Computed values

| Crystal | Space group | Functional | Formation energy [eV/atom] |
|---|---|---|---|
| HfTiSnO6 | P312 | r2SCAN | -2.9 |